First-principles data

formula & space group & case & functional & remark & net spin on the atom (in its Voronoi cell) [electrons] \\
\hline
monoclinic HfO2 & P21/c & Nb on Hf's site next to interstitial N, charge +1, spin 1/2, about C1 symmetry, nucleus: N with 1 O at 1.33 Å, 1 Nb at 2.09 Å and 2 Hf at 2.21 to 2.46 Å, part of the defect and with the most spin & r2SCAN on HSE06 geometries & this charge is never the stable one & 0.535 \\